Calculated properties

C2H12F6N2Si (space group C2/c, no. 15), pressure: 3 GPa
functional: evGW0@r2SCAN
computed VBM–CBM gap: 11.81 eV

Ca4SnSiO8 (space group Cmmm, no. 65)
functional: r²SCAN
remark: doubtful
reciprocal of the direction-averaged inverse hole effective mass: 1.434 m0